Simulation summary

We ran PBEsol ΔSCF on r2SCAN+rVV10 geometries on a C atom (bonded to 2 O and C) of intact adsorbed EtCOOH on dehydrated amorphous SiO$_2$ surface exposing strained silicon atoms and bearing 1.4 free OH groups per square nanometer (at a coverage of 0.69/nm²) (remark: its lab check passed, but had no case like this; one small patch, and a learned potential made the glass; the surface is metastable, as it has a lower form; at best metastable, as a reacted form is lower; less sure, as electrons probably drifted into a level that the hole pulls down) and found that its C 1s core-level binding energy (CLBE, from the surface's pre-adsorption vacuum level, aligned to one measured peak) is 295.63 eV.
When the etch reaction 1/2 In2O3(s) + 3 CH3COOH(g) → In(CH3COO)3(g) + 1.5 H2O(g) of solid In$_2$O$_3$ in Ia-3 is calculated with HSE06-D3(BJ)//r2SCAN+rVV10 (remark: only r2SCAN+rVV10 has a lab check's verdict), the overall reaction energy per atom removed is 0.34 eV.
When vacancy-mediated Zn diffusion in cubic NiAl in #221 (substitutional on the Al site, paired with V_Al) is calculated with PBEsol on r2SCAN geometries (remark: not checked against measurements), the solute–vacancy binding energy (positive = attractive) is 0.07 eV.
We ran CCSD(T)//ωB97X-D3(BJ) on the protolytic elimination of HCl from MoCl$_4$ + CH$_3$OH to form Mo(CH$_3$O)Cl$_3$ in the gas phase (remark: the same calculation in ωB97M-V missed its lab check on activation energies; the saddle lies below the separated products; its basis overbinds saddles with such heavy atoms, so the barrier is probably too low) and found that its enthalpy barrier at 298 K with respect to the free reactants on the triplet potential energy surface is -5.2 kJ/mol.
When the anation of aqueous [GaCl$_3$(H$_2$O)] by Cl⁻ to give [GaCl$_4$]⁻ and H$_2$O is calculated with DLPNO-CCSD(T)/CBS//B3LYP-D4 plus ωB97M-V/SMD solvation with no outer waters (remark: the same calculation in ωB97M-V/SMD missed its lab check; the method's mean absolute error on like measurements is 9.5 log units), the log K for binding at 25 °C is 13.4.
When CoSn-type RhPb is calculated with LAK (remark: not checked against measurements; the lattice has imaginary phonons at 295 K in one or more functionals), the A$_{FS}$ (sum of spin-up and spin-down) is 19.8 Å⁻², the average Fermi velocity is 8.53 ×10⁵ m/s and the density of states at the Fermi level is 0.322 states/(eV atom).
When the transfer of one hydrogen atom from Si$_3$H$_8$* to the surface, leaving SiH$_3$SiHSiH$_3$*, on Ni/Si-terminated NiSi(111) with Si preadsorbed at an areal density of 2.6 nm⁻² (A = 1.16 nm²) is calculated with rev-vdW-DF2, the stretched Si-H bond length in the TS geometry (bond breaking) is 1.67 Å, the magnitude of the imaginary frequency at the transition state in the rigid-slab approximation is 77 1/cm, the q$_{Bader}$(ads) at the TS is -0.05 e and the ZPE correction to the forward barrier is -0.03 eV.
When thermal ALD Ru on Ru(0001), pulse sequence [RuCl2(CO)3]2 → O2 → NH3 (doses: 10 Pa for 2 s then 100 Pa for 10 s then 100 Pa for 10 s, with 5 s purges) is calculated with a mean-field microkinetic model on RPBE//rev-vdW-DF2 (worse than guessing on published processes) (remark: this model missed its lab check; the model has no sink for the precursor's carbon, so any that stays limits growth; no growth of Ru, with solid RuO2 favoured; that may be false, as this functional puts deposition too far uphill), the net Ru deposition per ALD cycle at 100 °C is 0.00 atoms/nm² and the net Ru deposition per ALD cycle at 200 °C is 0.00 atoms/nm².
We ran HSE06 on r2SCAN geometries on a Zn atom (neighbours O at 1.95, 1.97, 1.99 and 2.16 Å; H at 1.75 Å; nearest metal Ga at 2.85 Å; 1.75 Å from the defect) at interstitial H (charge 0; as H on metal; nearest metals Zn at 1.7 Å, Ga at 2.8 Å, Ga at 2.8 Å, Zn at 3.0 Å and Zn at 3.1 Å) in In-Ga-Zn oxide (amorphous, 1:3:2 metal atomic ratio) (remark: a learned potential made the glass; the structure isn't a minimum in HSE06; this form is never the stable one in HSE06) and found that its s-orbital spin population in the atom's PAW sphere is -0.007 electrons, its p spin population ρ$_p$ inside the atom's PAW sphere is 0.020 electrons and its on-site d spin population (PAW sphere) is 0.065 electrons.
We ran r2SCAN + Boltzmann transport with a constant mean free path on FeB-type HfSi (r2SCAN-optimized geometry with lattice parameters b < c < a) (remark: this method missed its lab check) and found that its apparent carrier concentration from the magnitude of the mean Hall coefficient at 295 K is 0.594 ×10²² cm⁻³ and its Hall mobility μ$_H$ at 295 K per nanometer of mean free path is 3.32 cm² V⁻¹ s⁻¹.
When the gas-phase dissociative ionization e⁻ + MoCp(allyl) → MoCp + allyl⁺ + 2 e⁻ is calculated with PBE0-D3(BJ)//ωB97X-D3(BJ) (remark: not checked against measurements; a ground state's spin is unsure), the 0 K thermochemical threshold energy is 11.80 eV.
We ran B2GP-PLYP-D3(BJ)//ωB97X-D3(BJ) on gaseous CF2ClCF2Cl (name: 1,2-dichlorotetrafluoroethane) and found that its vertical ionisation energy (VIE) is 12.26 eV.
We ran r2SCAN on r2SCAN+rVV10 geometries on intact adsorbed HfCl4 on OH/H-terminated Si(100)-(2×1) (one of each per dimer, all OH on the same side of the dimer row) (at a coverage of 0.85/nm²) and found that its vacuum-level shift upon adsorption (vs. the adsorbate-free surface) is 1.25 eV.
When the cleavage of the Ge–O bond by aqueous OH⁻ in the GeCl$_2$(OH)-OGeH$_3$ cluster model of GeO$_2$ (explicit solvation by 3 further H2O, 1 mol dm⁻³ etchant, by an associative mechanism) is calculated with PBE0-D3(BJ)/SMD//B3LYP-D4 (remark: this method missed its lab check), the G$_{rel}$ of the reactant complex (RC) at 25 °C, with the infinitely separated reactants set to zero is -23.1 kJ/mol, the Gibbs free energy of the first transition state (Ge-O bond formation and 2 H transfers) relative to the separated reactants at 25 °C is 15.7 kJ/mol, the Gibbs free energy of the first intermediate (adduct) relative to the separated reactants at 25 °C is -54.8 kJ/mol, the G$_{rel}$(TS2) at 25 °C (Ge–O bond making, isolated reactants = 0) is -15.7 kJ/mol, the ΔG(separated reactants → adduct Int2) at 25 °C is -21.6 kJ/mol and the ΔG(separated reactants → TS3) at 25 °C with 3 H transfers in TS3 is 0.5 kJ/mol.
We ran r2SCAN with HSE06 band edges on Sb on Ge's site in diamond-cubic Ge in Fd-3m (with the pure elements as reservoirs) (remark: an unsure finite-size correction; not checked against measurements) and found that its defect formation energy E^f for a mid-gap Fermi level is 0.71 eV and its thermodynamically stable charge state at E$_F$ = E$_{VBM}$ + E$_g$/2 is 1 e.
We ran ωB97M-V//ωB97X-D3(BJ) on gaseous BMe2(NSi2H6) (name: (disilylamino)dimethylborane) and found that its cation relaxation energy (E$_{relaxed}$ − E$_{neutral}$ geometry) is -0.97 eV.
When the gas-phase dissociative ionization e⁻ + Si(NEtMe)(OMe)3 → Si(OMe)3⁺ + NEtMe + 2 e⁻ is calculated with PBE0-D3(BJ)//ωB97X-D3(BJ) (remark: not checked against measurements), the 0 K thermochemical threshold energy is 10.31 eV.
When an Al atom (bonded to 4 O at 1.73 to 1.80 Å; 2.4 Å from the defect's centre; 0.9 Å into the amorphous Al2O3 from the interface) at interstitial H (charge +1; 0.4 Å into the amorphous Al2O3 from the interface) in a stack of all-amorphous Al$_2$O$_3$-on-SiO$_2$ stack is calculated with r2SCAN ΔSCF on HSE06 geometries (remark: atoms' shifts narrowly missed their lab check; one small model of the interface; the frozen core made Al's shifts 12% off in test molecules), the Al 2p core-level shift (CLS) referenced to the same atom in the defect-free cell is 1.48 eV.
We ran RPBE//rev-vdW-DF2 on the reaction dmap* → CH3N(CH3)CHCH(CH3)O* + H* on Si-terminated NiSi2(111) (dmap: 1-dimethylamino-2-propoxide) (remark: not checked against measurements) and found that its reaction energy with each species adsorbed separately is 0.48 eV.
When O-site vacancy in an amorphous InGaZnO$_4$ model cooled at 3 K/ps (model 1 (168 atoms/cell), Fermi level at E$_C$, reservoir ½O$_2$) is calculated with HSE06 (remark: a learned potential made the glass; not checked against measurements; the highest saddle's energy is only estimated), the E$_{form}$,min + E$_{mig}$ (long-range), charge +2 is 3.69 eV.
When Ta ad-cluster of 4 atoms on Cu(100) (most stable 3D or vertical isomer) is calculated with r2SCAN+rVV10, the r$_{min}$(Ta-Ta) within the cluster is 2.58 Å, the shortest bond length to surface Cu is 2.49 Å, the q$_B$(cluster) is 1.46 e, the sum of the Hirshfeld spin moments of the cluster atoms is 0.4 μ_B and the E$_{adh}$ (vs. isolated cluster at its as-adsorbed geometry, positive if bound) is 9.00 eV.
We ran r2SCAN on an O atom (bonded to 2 In and 1 Ga at 1.82 to 2.09 Å) in In-Ga-Zn oxide (amorphous, 3:1:1 metal atomic ratio) (melt-quench model no. 4, without defects) (remark: such values missed their lab check; a learned potential made the glass) and found that its oxygen-17 quadrupolar coupling C_Q is 5.26 MHz and its electric field gradient asymmetry parameter is 0.65.
When the metal atom (of those within 4 Å) whose 1s level changes most at an O vacancy (charge +2) in amorphous In-Zn oxide (In:Zn = 1:2) is calculated with LAK on r2SCAN geometries (remark: such values missed their lab check; a learned potential made the glass; some sites include a lasting rearrangement of the glass), the average absolute value of e²qQ/h (C_Q) for ⁶⁷Zn at 4 such sites occupied by zinc is 54.0 MHz, the min abs(C_Q) of ⁶⁷Zn over 4 sites where the atom is Zn is 48.9 MHz, the largest absolute ⁶⁷Zn NQCC (C_Q) of 4 sites with Zn in that position is 56.4 MHz and the 1σ spread in the magnitude of C_Q(⁶⁷Zn) across 4 Zn sites is 3.5 MHz.
When an O atom (neighbours Zn at 2.10 Å (which has 5 O), In at 2.10 Å (5 O), In at 2.20 Å (5 O), In at 2.27 Å (6 O); 2.49 Å from the defect) at interstitial H (charge 0; as H on metal; nearest metals Zn at 1.8 Å, In at 2.4 Å, Ga at 2.7 Å, In at 3.0 Å and Ga at 3.1 Å) in In-Ga-Zn oxide (amorphous, 10:1:1 metal atomic ratio) is calculated with HSE06 on r2SCAN geometries (remark: a learned potential made the glass; this form is never the stable one in HSE06), the ¹⁷O isotropic hfcc is -14.8 MHz, the ¹⁷O hyperfine tensor eigenvalue closest to zero is -3.1 MHz, the principal ¹⁷O HFCC (middle in magnitude) is -3.2 MHz and the largest-magnitude ¹⁷O A-tensor principal component is -38.0 MHz.